First-principles data

Task: estimate the revTPSS result for RhCu2Ag in #10 (remark: doubtful: it includes the strain energy of another functional's geometry).
Answer: alloy formation enthalpy from the Cmmm parent compounds RhCu3 and RhAg3 80.57 meV atom⁻¹